Simulation summary

1. La2TbAu2As4 (space group Cm, #8), neutral Tb vacancy (V_Tb), terbium-rich environment: r2SCAN ΔE_f 5.71 eV
2. LiZn2AlS4 (space group Pc, #7): r²SCAN+rVV10 computed bandgap energy 3.55 eV
3. β-MoGe2 (space group I4/mmm, #139): r2SCAN magnetic moment per atom 0.00 μ_B/atom
4. Sr2AlCrO5 (space group Ima2): r2SCAN largest local moment 2.37 μ_B, saturation magnetisation μ_0M_s 0.00 T, magnetic energy difference ΔE = E_other − E_FM (lowest-energy other order) -89 meV per magnetic atom
5. Li3Y7Ge2S8 (space group P-1, #2), (1-12)-oriented surface: r2SCAN surface energy per unit area 0.61 J/m²
6. La16CuNi7O32 (space group P-1, #2), (010)-oriented surface, on: anion: r²SCAN+U E_ads(H) on an anion -1.31 eV
7. Ni12FeO13 (space group R-3): r²SCAN+U ΔE_f -1.25 eV per atom
8. Ra3ZnTe4 (space group Pnma, #62), (001)-oriented surface: r²SCAN+rVV10 ionization potential (IP) 4.81 eV
9. BiScO4 (space group P2/c, #13): HSE06 ΔE_f -1.97 eV per atom
10. Ce3Ni3Sb4 (space group I-43d, #220), (110)-oriented surface: r²SCAN+rVV10 (remark: on (110), with the saddle 0.29 eV below the gas) dissociative adsorption barrier of gas-phase NH3 with the functional used in this calculation 0.00 eV
11. SrCu2O2 (space group I41/amd, #141): the study of doping limits (r²SCAN, against HSE06's band edges) p-type doping limit relative to the valence band maximum -0.28 eV, E_CBM − E_pin for n-type doping 1.65 eV
12. MnCo10Al9 (space group P1, #1): r2SCAN volumetric mass density 6.33 g/cm3, E_compound − E_competing phases 72 meV/atom, cohesive energy 4.57 eV per atom, Fermi-level density of states 0.34 per eV per atom
13. CaRuAl (space group Imma): r2SCAN B_0 97 GPa
14. TlPa3O8 (space group P-3m1, #164), (0001)-oriented surface: r²SCAN+rVV10 surface energy per unit area 0.17 J/m²
15. AmTe (space group Fm-3m), (100) surface: r²SCAN+rVV10 workfunction 3.20 eV
16. Li2BaBi4O12 (space group C2/m, #12): r²SCAN+rVV10 magnetic moment per atom 0.00 μ_B/atom
17. Sc5Zr11HgB30Bi (space group P3m1, #156): r2SCAN Wulff shape flatness 13.85, fraction of the Wulff shape covered by the predominant {hkl} family 88 %, surface energy weighted by Wulff facet area fractions 0.55 J/m²
18. CaY2Rh2GeSi2 (space group Cmcm, #63): r2SCAN rigidity modulus 61 GPa, elastic modulus (E) 151 GPa
19. Ru3Rh (space group Amm2, #38): r2SCAN V/N 13.5 Å³ per atom
20. Ta2Nb3Ni17TlSb2 (space group P4/mmm): r2SCAN volumetric mass density 9.86 g/cm3, E_compound − E_competing phases 32 meV/atom, cohesive energy 5.11 eV per atom, Fermi-level density of states 0.41 per eV per atom
21. CoTe3 (space group P-31m, #162), (10-12)-oriented surface, spin polarisation off: r²SCAN+rVV10 workfunction 5.06 eV
22. Ba2GeSiN4 (space group Cmc21, #36): r2SCAN volumetric mass density 5.64 g/cm3, E_compound − E_competing phases 10 meV/atom, cohesive energy 4.99 eV per atom
23. ScCuBe3Zn (space group P-6m2, #187): r2SCAN rigidity modulus 88 GPa, elastic modulus (E) 210 GPa
24. NbO(AsO4) (space group P21/c): DD-r²SCANH with spin-orbit coupling smallest vertical gap relative to the band gap E_g, both from DD-r2SCANH 0.00 eV
25. Cs2Rb3Na2Ag8V5O20 (space group I222, #23): r²SCAN+rVV10 conduction-band density of states effective mass 1.62 m0, valence-band DOS effective mass 2.22 m0, smallest splitting between the lowest and next conduction bands near the conduction band minimum 0.01 eV, lightest principal electron mass 0.89 m0, largest principal value of the conduction-band effective mass tensor 5.54 m0, splitting between the spin-up and spin-down conduction band minima 0.00 eV
26. Ni2SiTe (space group R3m, #160): r2SCAN volumetric mass density 6.95 g/cm3, E_compound − E_competing phases 96 meV/atom, cohesive energy 4.37 eV per atom, Fermi-level density of states 0.46 per eV per atom
27. CdAlSbSe (space group R3m): r2SCAN V/N 29.0 Å³ per atom
28. Sc6Nb3C8 (space group P-31m), interstitial He: LDA interstitial helium binding energy -0.45 eV, relaxation volume of one He interstitial 1.6 Å^3, difference in total cell magnetic moment (with minus without one interstitial He atom) 0.00 μ_B
29. Sc5NSe5 (space group C2/m, #12), (101)-oriented surface: r2SCAN ΔE_ads of undissociated NH3 at the r²SCAN level -1.16 eV
30. Cu12SbAs3 (space group R3c): r2SCAN volumetric mass density 8.13 g/cm3, E_compound − E_competing phases 34 meV/atom, cohesive energy 3.59 eV per atom, Fermi-level density of states 0.21 per eV per atom
31. Al5As3S3 (space group Pna21, #33): r²SCAN+rVV10 volumetric mass density 3.04 g/cm3, E_compound − E_competing phases 32 meV/atom, cohesive energy 4.25 eV per atom
32. Ti4Al3Si (space group I4/mmm, #139): r2SCAN ΔE_f -0.48 eV per atom